Calculated properties

According to GGA-PBE, the (001) face of Zn-Bi compound ZnBi (Pbca) (8.5 Å thick) has a surface energy σ of 0.15 J/m2. According to MACE-MPA-0 (machine-learned potential), the Ni-Fe-Pt compound Ni$_{4}$FePt$_{3}$ (I4/mmm) has a bulk elastic modulus of 224 GPa. According to GGA-PBEsol, a neutral vacant copper site (site 3 of 3) in Sr-Hf-Cu compound SrHfCu$_{10}$ (P6/mmm) (36-atom simulation cell) has a calculated E$_{LUMO}$ − E$_{HOMO}$ of 0.000 eV. According to r²SCAN, SiC$_{3}$ (Imm2) has a volume of 8.1 A^3/atom.